DFT results

diindium triselenide (Imm2) by r²SCAN+rVV10 → mean Bader charge on indium atoms 1.11 e, mean Bader charge on selenium atoms -0.74 e
Pa₄Na₃RbS₁₂ (Im3̄) by r²SCAN+rVV10 → mean Bader charge on rubidium atoms 0.83 e, mean Bader charge on sodium atoms 0.88 e, mean Bader charge on protactinium atoms 2.36 e, mean Bader charge on sulfur atoms -1.08 e
UBa₂KO₅ (Immm) by r²SCAN+U → mean Bader charge on potassium atoms 0.87 e, mean Bader charge on barium atoms 1.53 e, mean Bader charge on uranium atoms 2.75 e, mean Bader charge on oxygen atoms -1.33 e
Ga₂PdY₂ (P4/mbm) by DFT-r2SCAN → mean Bader charge on yttrium atoms 1.57 e, mean Bader charge on palladium atoms -1.14 e, mean Bader charge on gallium atoms -1.01 e
ZnPtRh (Pm) by DFT-r2SCAN → mean Bader charge on rhodium atoms -0.11 e, mean Bader charge on platinum atoms -0.50 e, mean Bader charge on zinc atoms 0.61 e
NpBiRb₂Te₄ (P2/m) by r²SCAN+rVV10 → mean Bader charge on rubidium atoms 0.77 e, mean Bader charge on bismuth atoms 0.91 e, mean Bader charge on neptunium atoms 1.69 e, mean Bader charge on tellurium atoms -1.04 e
calcium fluoride (P6̄2m) by DFT-r2SCAN → mean Bader charge on calcium atoms 1.69 e, mean Bader charge on fluorine atoms -0.84 e
Ir₂La₂AsPO₂ (P4mm) by DFT-r2SCAN → mean Bader charge on lanthanum atoms 1.99 e, mean Bader charge on iridium atoms -0.44 e, mean Bader charge on arsenic atoms -0.20 e, mean Bader charge on phosphorus atoms -0.23 e, mean Bader charge on oxygen atoms -1.34 e
MgCuLiS₂ (Pccm) by DFT-r2SCAN → mean Bader charge on lithium atoms 0.90 e, mean Bader charge on copper atoms 0.25 e, mean Bader charge on magnesium atoms 1.68 e, mean Bader charge on sulfur atoms -1.41 e
Mo₆Ta₂Ti (P3̄1m) by DFT-r2SCAN → mean Bader charge on titanium atoms 1.13 e, mean Bader charge on tantalum atoms 0.47 e, mean Bader charge on molybdenum atoms -0.35 e
In₉Ni₂Ca (P6/mmm) by DFT-r2SCAN → mean Bader charge on calcium atoms 1.40 e, mean Bader charge on nickel atoms -0.53 e, mean Bader charge on indium atoms -0.04 e
ZnCrO(PO4) (C2/c) by r²SCAN+U → mean Bader charge on zinc atoms 1.37 e, mean Bader charge on chromium atoms 1.97 e, mean Bader charge on phosphorus atoms 3.87 e, mean Bader charge on oxygen atoms -1.44 e